First-principles data

| compound | symmetry | case | functional | remark | result | experiment |
|---|---|---|---|---|---|---|
| PbCdSSe | R3m | ε$_{biax}$ = +3% in the (0001) plane | vdW-DF-C09 | doubtful | effective mass of electrons 0.14 m0 | - |
| NbSnS$_{2}$Se$_{2}$ | P$\bar{6}$m2 | pressure: 6 GPa | PBE+D3(BJ) | - | total DOS at the Fermi energy 0.433 states/eV per atom | - |
| Ta$_{5}$Ge$_{3}$ | I4/mcm | - | GGA-PBE | - | N(E) within ~0.4 eV of E$_{F}$ 0.487 states/eV per atom | - |
| cubic calcium difluoride | - | ε$_{biax}$ = -3% in the (001) plane, all other strains zero | HSE06@PBE | - | calculated minimum direct band gap 10.04 eV | unstrained CaF2 (fluorite, Fm-3m): smallest direct gap = 11.7 eV (single crystal, Γ15-Γ1 interband transition, above exciton peak, reflection spectra) |
| SrY2Si2 | P4mm | +2% uniaxial strain along [001] | GGA-PBE | - | cell parameter a 5.146 Å; unit cell dimension c 6.991 Å; density ρ 2.884 g/cm3; average nearest-neighbor distance 2.873 Å; shortest Si nearest-neighbour distance 2.785 Å; longest Si bond length in the first coordination shell 3.046 Å | - |
| TaNbSe$_{5}$ | I4mm | pressure: 6 GPa | GGA-PBEsol | - | density ρ 6.199 g/cm3; average nearest-neighbor distance 2.424 Å; shortest Nb nearest-neighbour distance 2.375 Å; longest Nb bond length in the first coordination shell 2.462 Å; volumetric change -34.19 % | - |
| GaAl$_{2}$B$_{3}$P$_{6}$ | P3m1 | - | MACE-MPA-0 (machine-learned potential) | - | lowest Γ-point phonon frequency excluding acoustic modes (imaginary reported as negative) 57.37 cm⁻¹ | - |
| MgZnSi$_{2}$As$_{4}$ | I$\bar{4}$ | -3.6% axial strain in the [110] direction | PW91 | - | m$_{h}$* (harmonic average over directions) 0.208 m0 | - |